DFT results

[DFT-PBEsol] hexagonal ScCuIn [P63/mmc, no. 194]: incompressibility = 90 GPa
[DFT-PBEsol] AgAlSnS4 [I-4], -0.8% biaxial strain in the (001) plane: energy difference ΔE with respect to the unstrained lattice = 0.304 meV atom⁻¹, average in-plane normal stress (+ tensile, − compressive) = -0.266 GPa
[DFT-HSE06] trigonal Ba3Al2MoO9 [P-3m1, no. 164], external pressure of 6 GPa: lattice constant a = 5.502 Å, unit cell dimension c = 6.762 Å, density = 6.612 g/cm^3, average nearest-neighbor distance = 2.057 Å, shortest O–neighbor distance in the first coordination shell = 1.860 Å, maximum first-shell bond length around oxygen = 2.080 Å
[DFT-r2SCAN] trigonal AlSiO3 [P-31m, no. 162]: heat of formation = -2.94 eV per atom
[AFQMC] zinc-blende beryllium oxide: incompressibility = 226 GPa; vs measured: BeO (P63mc): bulk modulus 224 GPa (room temperature or extrapolated to static limit)
[DFT-r2SCAN] cubic VRuCuZn [F-43m, no. 216]: heat of formation = -0.07 eV per atom
[DFT-HSE06] rhombohedral ScGaN2 [R-3m, no. 166], external pressure of 5 GPa: computed minimum direct energy gap = 4.244 eV
[r2SCAN+D3(BJ)] rhombohedral TaSe2 (tantalum diselenide) [R-3m, no. 166], +1% equibiaxial strain in (0001): perpendicular strain ε_⊥ along the (0001) normal = -0.412 %
[LAK] trigonal CaSn2 [P-3m1, no. 164], uniaxially strained by +4.5% along [11-20]: energy difference ΔE with respect to the unstrained lattice = 5.852 meV atom⁻¹, longitudinal stress in uniaxial tension (+) or compression (−) = 1.375 GPa
[WC] monoclinic OsRuFe2P8 [C2/m, no. 12] (remark: doubtful): orientationally averaged effective hole mass (harmonic average) = 0.639 m0
[MACE-MPA-0 (machine-learned potential)] HfZr3Nb4N4 [I4mm]: heat of formation = -1.16 eV per atom
[DFT-PBEsol] tetragonal Y2MgAl [P4/mmm, no. 123] (remark: without LO-TO splitting): highest Γ-point phonon frequency = 238 cm⁻¹